Calculated properties

Task: estimate the TASK on r²SCAN geometries result for 3C-SiC (F-43m) with As on 3.12% of the Si sites (1.5×10²¹ cm⁻³) (periodic array of neutral dopants, at the undoped r2SCAN lattice, no spin-orbit coupling) (remark: not checked against measurements).
Answer: doping-induced valence band edge shift (aligned at the host cores) -0.056 eV, Bloch character retained by the valence band edge 100 %, As contribution to the valence band maximum 0.6 %, CBM energy of the doped crystal relative to the pristine CBM, after alignment at the host cores -0.090 eV, remaining spectral weight at the bottom of the conduction band 100 % and projection of the CBM state onto As 3.9 %

Q: What does HISS + transition-state theory with a kT/h prefactor give for a Si3≡Si• dangling bond near the HfSiO4/Si(001) interface (0.5 Å into the Si from interface 2, the lower (001) face of Si against HfSiO4, total charge 0, reaction: Si-H → bare Si + H in a nearby bond) (remark: one path at one site in one model; the same calculation in HSE06 missed its lab check)?
A: The log10 of the forward rate constant (s⁻¹) from the ZPE-corrected barrier at 125 °C is -21.7, the log10 of the forward rate constant (s⁻¹) from the ZPE-corrected barrier at 400 °C is -7.3, the common logarithm of the zero-point-corrected back-reaction rate in s⁻¹ at 125 °C is 4.8 and the common logarithm of the zero-point-corrected back-reaction rate in s⁻¹ at 400 °C is 8.4.

Task: estimate the optB88-vdW on rev-vdW-DF2 geometries result for an ordered monolayer of the phosphonic acid C12H27O3P (R-PO(OH)2 → RPO3* + H2, R = dodecyl) on clean molybdenum (110) surface (remark: this kind of calculation missed its lab check).
Answer: optimal packing density among 3.58, 4.09 and 4.77 (lowest energy per molecule) 3.58 molecules/nm²

Task: estimate the binary-encounter-Bethe (BEB) theory on Hartree-Fock orbitals with an ωB97M-V threshold result for gaseous FeF(CO)2 (name: dicarbonylfluoroiron) (remark: not checked against measurements; Hartree-Fock's electronic state may differ from DFT's; a ground state's spin is unsure).
Answer: electron-impact total ionization cross section (TICS) at 10 eV 0.168 Å², electron-impact total ionization cross section (TICS) at 12 eV 0.336 Å², electron-impact total ionization cross section (TICS) at 15 eV 0.609 Å², electron-impact total ionization cross section (TICS) at 20 eV 1.64 Å², electron-impact total ionization cross section (TICS) at 30 eV 4.26 Å² and electron-impact total ionization cross section (TICS) at 50 eV 7.05 Å²

Task: estimate the LAK with a full core hole on r²SCAN geometries result for an O atom (of a hydroxyl; neighbours In at 2.17 Å (which has 5 O), In at 2.24 Å (6 O), In at 2.33 Å (6 O); H at 0.977 Å; 0.98 Å from the defect) at interstitial H (charge +1; as a hydroxyl; nearest metals In at 2.5 Å, In at 2.6 Å, In at 2.8 Å, Ga at 3.1 Å and In at 3.1 Å) in amorphous In-Ga-Zn oxide (In:Ga:Zn = 4:1:1) (1 eV broadening, energy scale calibrated to ZnO's measured peak) (remark: such values missed their lab check; a learned potential made the glass).
Answer: leading-edge position of the O K-edge XAS at σ_abs = 0.25 Mb 533.69 eV, E_centroid (O K-edge XAS, 528–548 eV) 538.90 eV, energy of the 1st of 2 peaks in the oxygen K-edge X-ray absorption spectrum 536.4 eV and photon energy of O K-edge absorption peak 2 of 2 538.9 eV

Q: What does ωB97M-V//r²SCAN+rVV10 give for the reaction [C4H9S]* + Hf(MeCp)2Me2 → Me* + [C4H9S]Hf(MeCp)2Me (Hf(MeCp)2Me2 = dimethylbis(methylcyclopentadienyl)hafnium) at a full inhibitor layer of butanethiol (bound by BuSH + OH* → C4H9S* + H2O; 3.3 per nm²) on amorphous HfO2 with 6.7×10¹⁴ OH/cm² (surface cell area 1.19 nm²) (remark: not checked against measurements; in the adsorbed product the ligand only bridges to the surface; one patch of a glass that a learned potential made)?
A: The ΔE_rxn (separated reactants → adsorbed products) is 0.18 eV.

Q: What does rev-vdW-DF2 give for an ordered monolayer of the alkyne C14H26 (Si-H* + R-C≡CH → Si-CH=CHR*, R = dodecyl) on (111)-oriented silicon passivated with one hydrogen atom on each topmost atom (3.13 molecules per square nanometre, with 2 in the computational cell) (remark: this kind of calculation missed its lab check; such changes were mostly too negative)?
A: The work function change upon coating (vacuum level shift, no band bending) is -0.86 eV.

Q: What does ωB97X-D3(BJ) give for gaseous AlMeI2 (name: diiodo(methyl)aluminium)?
A: The Hirshfeld partial charge on aluminum is 0.44 e, the sum of Hirshfeld atomic charges over the CH3 ligand is -0.15 e and the Hirshfeld charge q(I) per atom is -0.15 e.